Relaxed structures from a DFT study of S on Ge's site next to a vacancy of Ge in Ge (Fd-3m); at the measured lattice

They can include metastable forms, forms that only their symmetry keeps from distorting, and reference structures, such as a clean host or a free molecule. Many lattices were held, and may come from another functional. Learned potentials proposed many of the starting structures, and made any amorphous part.

A supercell with the defect (214 Ge and 1 S atoms), relaxed in r2SCAN:
215
Lattice="-16.9712 0.0001 0 -0.0001 16.9732 0 0 0 -16.9735" pbc="T T T"
Ge -16.255 0.692 -16.288
Ge -10.597 0.701 -16.264
Ge -4.94 0.705 -16.251
Ge -13.423 3.533 -16.278
Ge -7.766 3.541 -16.259
Ge -2.109 3.55 -16.252
Ge -16.252 6.365 -16.271
Ge -10.592 6.369 -16.267
Ge -13.442 9.198 -16.261
Ge -16.262 12.02 -16.251
Ge -10.595 12.01 -16.253
Ge -13.431 14.835 -16.272
Ge -7.771 14.846 -16.251
Ge -2.11 14.838 -16.259
Ge -4.926 6.377 -16.239
Ge -7.721 9.19 -16.208
Ge -2.107 9.184 -16.239
Ge -4.929 12 -16.237
Ge -12.004 2.124 -14.855
Ge -0.696 2.1 -14.874
Ge -14.836 4.942 -14.866
Ge -12.014 7.781 -14.863
Ge -14.837 16.263 -14.864
Ge -6.35 2.126 -14.843
Ge -9.174 4.959 -14.849
Ge -3.513 4.972 -14.82
Ge -6.258 7.794 -14.754
Ge -0.663 7.782 -14.834
Ge -14.865 10.593 -14.837
Ge -9.165 10.602 -14.826
Ge -3.488 10.613 -14.8
Ge -12.017 13.423 -14.847
Ge -6.348 13.426 -14.844
Ge -0.709 13.426 -14.832
Ge -3.527 16.247 -14.843
Ge -9.182 16.263 -14.842
Ge -16.234 3.49 -13.467
Ge -13.413 0.692 -13.446
Ge -7.765 0.706 -13.43
Ge -2.114 0.701 -13.443
Ge -10.59 3.54 -13.436
Ge -4.934 3.543 -13.428
Ge -13.433 6.366 -13.449
Ge -7.749 6.372 -13.426
Ge -2.078 6.385 -13.391
Ge -10.607 9.191 -13.432
Ge -16.319 9.258 -13.383
Ge -2.007 11.941 -13.369
Ge -13.451 12.019 -13.44
Ge -7.729 12.006 -13.404
Ge -16.252 14.85 -13.449
Ge -10.596 14.836 -13.436
Ge -4.937 14.817 -13.409
Ge -4.74 9.156 -13.266
Ge -0.662 4.9 -12.067
Ge -14.87 7.782 -12.066
Ge -14.827 2.1 -12.035
Ge -9.176 2.129 -12.019
Ge -3.52 2.119 -12.023
Ge -12.016 4.955 -12.034
Ge -6.336 4.966 -12.012
Ge -9.183 7.78 -12.025
Ge -12.037 10.601 -12.028
Ge -6.293 10.563 -11.982
Ge -14.871 13.425 -12.02
Ge -9.181 13.419 -12.017
Ge -3.464 13.394 -12.025
Ge -12.01 16.252 -12.022
Ge -6.351 16.257 -12.019
Ge -0.694 16.264 -12.036
Ge -0.946 10.32 -11.792
Ge -3.172 7.842 -11.718
Ge -16.336 11.938 -10.723
Ge -16.259 0.701 -10.616
Ge -10.611 0.717 -10.615
Ge -4.951 0.713 -10.61
Ge -13.45 3.549 -10.621
Ge -7.763 3.548 -10.605
Ge -2.113 3.545 -10.616
Ge -16.311 6.386 -10.648
Ge -10.607 6.37 -10.612
Ge -4.863 6.386 -10.63
Ge -13.463 9.184 -10.624
Ge -7.777 9.192 -10.597
Ge -10.619 12.012 -10.613
Ge -4.966 12.077 -10.557
Ge -13.444 14.837 -10.62
Ge -7.791 14.86 -10.61
Ge -2.121 14.868 -10.61
Ge -1.016 7.839 -9.556
Ge -0.707 13.393 -9.267
Ge -12.03 2.135 -9.201
Ge -6.377 2.111 -9.191
Ge -0.707 2.119 -9.21
Ge -3.556 4.918 -9.173
Ge -14.881 4.971 -9.217
Ge -9.179 4.969 -9.199
Ge -12.033 7.786 -9.211
Ge -6.319 7.784 -9.233
Ge -14.904 10.611 -9.243
Ge -9.204 10.606 -9.195
Ge -12.038 13.425 -9.2
Ge -14.86 16.247 -9.203
Ge -9.212 16.268 -9.188
Ge -3.535 16.28 -9.195
S -3.613 10.686 -9.117
Ge -6.389 13.475 -9.143
Ge -16.437 9.156 -7.989
Ge -2.098 6.382 -7.864
Ge -13.45 0.705 -7.79
Ge -7.8 0.711 -7.775
Ge -2.12 0.713 -7.779
Ge -16.273 3.543 -7.794
Ge -4.959 3.504 -7.77
Ge -10.612 3.555 -7.784
Ge -13.463 6.377 -7.804
Ge -7.752 6.386 -7.78
Ge -10.621 9.189 -7.785
Ge -13.467 11.999 -7.801
Ge -7.809 12.031 -7.771
Ge -2.174 12.077 -7.764
Ge -16.293 14.817 -7.793
Ge -10.629 14.846 -7.782
Ge -4.969 14.899 -7.76
Ge -4.98 9.237 -7.749
Ge -14.949 7.794 -6.472
Ge -14.858 2.126 -6.38
Ge -9.204 2.136 -6.363
Ge -3.538 2.11 -6.353
Ge -6.358 4.948 -6.371
Ge -12.037 4.965 -6.378
Ge -0.718 4.964 -6.391
Ge -9.191 7.786 -6.378
Ge -3.497 7.783 -6.41
Ge -12.04 10.604 -6.378
Ge -0.75 10.562 -6.437
Ge -14.858 13.425 -6.382
Ge -9.214 13.443 -6.356
Ge -12.037 16.266 -6.372
Ge -0.711 16.257 -6.379
Ge -6.392 10.65 -6.337
Ge -3.587 13.475 -6.34
Ge -6.387 16.291 -6.343
Ge -16.271 0.706 -4.965
Ge -10.619 0.709 -4.955
Ge -13.443 3.541 -4.964
Ge -2.125 3.547 -4.965
Ge -16.275 6.372 -4.98
Ge -10.613 6.373 -4.962
Ge -4.949 6.386 -4.978
Ge -13.495 9.19 -5.008
Ge -2.134 9.192 -4.952
Ge -16.298 12.006 -5
Ge -13.451 14.846 -4.958
Ge -4.955 0.711 -4.929
Ge -7.785 3.549 -4.945
Ge -7.788 9.188 -4.941
Ge -10.627 12.018 -4.948
Ge -4.959 12.032 -4.919
Ge -7.792 14.853 -4.938
Ge -2.12 14.861 -4.938
Ge -0.712 2.128 -3.553
Ge -14.853 4.959 -3.555
Ge -12.043 7.785 -3.567
Ge -14.876 10.602 -3.565
Ge -12.027 2.126 -3.544
Ge -6.366 2.136 -3.525
Ge -9.196 4.965 -3.533
Ge -3.531 4.968 -3.55
Ge -6.352 7.786 -3.538
Ge -0.705 7.779 -3.547
Ge -9.199 10.612 -3.53
Ge -3.535 10.606 -3.525
Ge -12.036 13.435 -3.537
Ge -6.375 13.443 -3.514
Ge -0.713 13.419 -3.548
Ge -14.86 16.262 -3.547
Ge -9.203 16.273 -3.527
Ge -3.542 16.269 -3.518
Ge -13.438 0.701 -2.132
Ge -7.775 0.709 -2.11
Ge -2.115 0.718 -2.117
Ge -16.265 3.539 -2.139
Ge -10.604 3.536 -2.125
Ge -4.945 3.555 -2.116
Ge -13.434 6.369 -2.137
Ge -7.767 6.373 -2.115
Ge -2.118 6.37 -2.122
Ge -16.27 9.191 -2.122
Ge -10.609 9.192 -2.12
Ge -4.945 9.189 -2.107
Ge -13.449 12.01 -2.134
Ge -7.781 12.018 -2.102
Ge -2.117 12.012 -2.11
Ge -16.266 14.836 -2.133
Ge -10.613 14.845 -2.116
Ge -4.947 14.846 -2.1
Ge -14.846 2.124 -0.724
Ge -9.185 2.126 -0.702
Ge -3.53 2.136 -0.697
Ge -12.011 4.956 -0.718
Ge -6.351 4.965 -0.691
Ge -0.696 4.955 -0.714
Ge -14.838 7.781 -0.716
Ge -9.164 7.785 -0.686
Ge -3.519 7.786 -0.696
Ge -12.022 10.603 -0.707
Ge -6.352 10.604 -0.689
Ge -0.702 10.601 -0.692
Ge -14.855 13.423 -0.713
Ge -9.193 13.435 -0.693
Ge -3.529 13.426 -0.691
Ge -12.022 16.263 -0.707
Ge -6.359 16.266 -0.692
Ge -0.708 16.253 -0.719
